Calculated properties

- Cs<sub>2</sub>I<sub>6</sub>Sn [Fm-3m]: DFT (PBEsol) bulk modulus 12 GPa